Calculated properties

Pt4 S1 Se7, platinum-site antimony (Sb_Pt) (site 1 of 3) in a sheet, 1 of 8 replaced by DFT-PBEsol (remark: doubtful) -> net μ_spin per cell 0.406 Bohr magnetons, largest single-site spin moment (m_max) 0.041 Bohr magnetons
wurtzite ZnO (P63mc), neutral Zn vacancy, 36-atom cell by DFT-PBEsol (remark: doubtful: the moment doesn't fit the electron count, so bands are partly filled on this k-mesh) -> net μ_spin per cell 1.496 Bohr magnetons, largest single-site spin moment (m_max) 0.171 Bohr magnetons
beta-Ge3N4 (P63/m), neutral germanium self-interstitial (Ge_i), 28 atoms/cell by DFT-PBEsol (remark: doubtful) -> net μ_spin per cell 0.388 Bohr magnetons, largest single-site spin moment (m_max) 0.137 Bohr magnetons
inverse spinel CdIn2O4 (Imma), neutral cadmium vacancy (V_Cd), 28 atoms/cell by DFT-PBEsol -> net μ_spin per cell 2.001 Bohr magnetons, largest single-site spin moment (m_max) 0.203 Bohr magnetons
Ge1 Mg2 N4 Si1 (Pc), nitrogen-site carbon (C_N) (site 3 of 4), 1 of 16 replaced by PW91 -> net μ_spin per cell 1 Bohr magnetons, largest single-site spin moment (m_max) 0.667 Bohr magnetons
MgB2TiO6 (R-3), neutral Mg-on-Ti antisite, 40-atom cell by DFT-PBEsol -> net μ_spin per cell 2 Bohr magnetons, largest single-site spin moment (m_max) 0.117 Bohr magnetons
B1 P1, boron-site germanium (Ge_B) in a sheet, 1 of 16 replaced by DFT-PBE (remark: doubtful) -> net μ_spin per cell 1 Bohr magnetons
Ga1 In2 P3 (P3m1), neutral phosphorus self-interstitial (P_i), 24 atoms/cell by r2SCAN+D3(BJ)-ATM (remark: doubtful) -> net μ_spin per cell 0.333 Bohr magnetons, largest single-site spin moment (m_max) 0.057 Bohr magnetons
RbNaH2O2 (Pm), neutral F interstitial, under +1% of biaxial strain in the (001) plane (on the ordered crystal's own axes), 36-atom cell by DFT-PBE -> net μ_spin per cell 1 Bohr magnetons, largest single-site spin moment (m_max) 0.054 Bohr magnetons
antifluorite K2Te, tellurium-site antimony (Sb_Te), 1 of 8 replaced by DFT-HSE06 (remark: doubtful) -> net μ_spin per cell 1 Bohr magnetons
Cd1 Mg1 S2 (P3m1), sulfur-site phosphorus (P_S) (next to 1 Cd and 3 Mg), 1 of 18 replaced by SCAN -> net μ_spin per cell 1 Bohr magnetons, largest single-site spin moment (m_max) 0.284 Bohr magnetons
Nb1 O6 Sb1 Ti1 (P-1), oxygen-site nitrogen (N_O) (site 4 of 6), 8.33% N doping by LAK -> net μ_spin per cell 1 Bohr magnetons, largest single-site spin moment (m_max) 0.591 Bohr magnetons
Mg3 N3 V1 (Cmcm), nitrogen-site sulfur (S_N) (5-fold site), 1 of 12 replaced by DFT-PBE -> net μ_spin per cell 0.975 Bohr magnetons, largest single-site spin moment (m_max) 0.907 Bohr magnetons
Mg1 S1 (P63mc), magnesium-site lithium (Li_Mg) (site 4 of 4), 1 of 24 replaced by DFT-PBEsol (remark: doubtful: the moment doesn't fit the electron count, so bands are partly filled on this k-mesh) -> net μ_spin per cell 0.742 Bohr magnetons, largest single-site spin moment (m_max) 0.104 Bohr magnetons
orthorhombic BaSi2 (Pnma), Al substituting for Si (site 1 of 3), 1 in 16 by DFT-PBE (remark: doubtful: the moment doesn't fit the electron count, so bands are partly filled on this k-mesh) -> net μ_spin per cell 0.665 Bohr magnetons, largest single-site spin moment (m_max) 0.044 Bohr magnetons
Al2 La1 O6 Y1 (R32), yttrium-site hafnium (Hf_Y), 1 of 4 replaced by DFT-r2SCAN -> net μ_spin per cell 1 Bohr magnetons, largest single-site spin moment (m_max) 0.506 Bohr magnetons
Bi1 Cr1 O3 (R32), neutral bismuth vacancy (V_Bi), 30 atoms/cell by AM05 -> net μ_spin per cell 15 Bohr magnetons, largest single-site spin moment (m_max) 2.380 Bohr magnetons
Ga4TeSe3 (P3m1), Br substituting for Te, 1 in 4 by PBE+D3(BJ) (remark: doubtful) -> net μ_spin per cell 0.223 Bohr magnetons, largest single-site spin moment (m_max) 0.014 Bohr magnetons
LaTaN2O (Fmmm), C substituting for N (6-fold site), 1 in 12 by DFT-r2SCAN (remark: doubtful: the moment doesn't fit the electron count, so bands are partly filled on this k-mesh) -> net μ_spin per cell 0.875 Bohr magnetons, largest single-site spin moment (m_max) 0.253 Bohr magnetons
Co1 Ni1 Si2 Zr1 (I-4m2), zirconium-site tantalum (Ta_Zr), 1 of 5 replaced by DFT-PBEsol (remark: doubtful) -> net μ_spin per cell 2.429 Bohr magnetons
Hg1 O3 Pb1 (R-3c), oxygen-site nitrogen (N_O), 8.33% N doping by DFT (LDA) -> net μ_spin per cell 1.048 Bohr magnetons, largest single-site spin moment (m_max) 0.943 Bohr magnetons
Ge1 Mg2 O6 Ti1 (R3), titanium-site bismuth (Bi_Ti), 1 of 4 replaced by DFT-r2SCAN -> net μ_spin per cell 1 Bohr magnetons, largest single-site spin moment (m_max) 0.179 Bohr magnetons
Ge1 Pb2 S4 (P21/c), neutral lead vacancy (V_Pb) (5-fold site), 28 atoms/cell by DFT-PBE (remark: doubtful: the moment doesn't fit the electron count, so bands are partly filled on this k-mesh) -> net μ_spin per cell 1.054 Bohr magnetons, largest single-site spin moment (m_max) 0.218 Bohr magnetons
Ge1 N4 Si2 (P21/m), nitrogen-site carbon (C_N) (site 2 of 4), 6.25% C doping by DFT-PBEsol -> net μ_spin per cell 1 Bohr magnetons, largest single-site spin moment (m_max) 0.531 Bohr magnetons
As2 Ga3 Sb1 (P3m1), neutral gallium vacancy (V_Ga) (site 2 of 6), 36 atoms/cell by DFT (LDA) (remark: doubtful: the moment doesn't fit the electron count, so bands are partly filled on this k-mesh) -> net μ_spin per cell 0.776 Bohr magnetons, largest single-site spin moment (m_max) 0.159 Bohr magnetons
Al2 Lu1 O6 Sc1 (P-3m1), oxygen-site fluorine (F_O) (site 1 of 3), 1 of 18 replaced by DFT-PBEsol -> net μ_spin per cell 0.900 Bohr magnetons, largest single-site spin moment (m_max) 0.219 Bohr magnetons
Cd3ZnSe4 (P3m1), As substituting for Se (site 1 of 4), 25% As by DFT-PBEsol (remark: doubtful) -> net μ_spin per cell 0.162 Bohr magnetons, largest single-site spin moment (m_max) 0.050 Bohr magnetons
CuPt-type InGaAs2, neutral indium vacancy (V_In), 28 atoms/cell by r2SCAN+D3(BJ)-ATM (remark: doubtful: the moment doesn't fit the electron count, so bands are partly filled on this k-mesh) -> net μ_spin per cell 0.819 Bohr magnetons, largest single-site spin moment (m_max) 0.292 Bohr magnetons
C2 Ge1 Si1 (R3m), neutral germanium vacancy (V_Ge), 28 atoms/cell by DFT-PBE (remark: doubtful: the moment doesn't fit the electron count, so bands are partly filled on this k-mesh) -> net μ_spin per cell 1.779 Bohr magnetons, largest single-site spin moment (m_max) 0.176 Bohr magnetons
BiSbO4 (Cmmm), neutral Bi vacancy, 24-atom cell by DFT-PBEsol (remark: doubtful: the moment doesn't fit the electron count, so bands are partly filled on this k-mesh) -> net μ_spin per cell 0.509 Bohr magnetons, largest single-site spin moment (m_max) 0.054 Bohr magnetons
Co4 Ge1 Si3 (R3), neutral cobalt-on-germanium antisite defect (Co_Ge), 32 atoms/cell by DFT-PBE (remark: doubtful: the moment doesn't fit the electron count, so bands are partly filled on this k-mesh) -> net μ_spin per cell 4.778 Bohr magnetons, largest single-site spin moment (m_max) 1.779 Bohr magnetons
Mn2 Na14 O9 (P-3), neutral sodium vacancy (V_Na) (site 3 of 3), 25 atoms/cell by LDA+U -> net μ_spin per cell 9 Bohr magnetons, largest single-site spin moment (m_max) 4.424 Bohr magnetons